DFT results

Calculations on V3NbTi2N6 (space group R3) with PBEsol yield a bulk modulus of 318 GPa.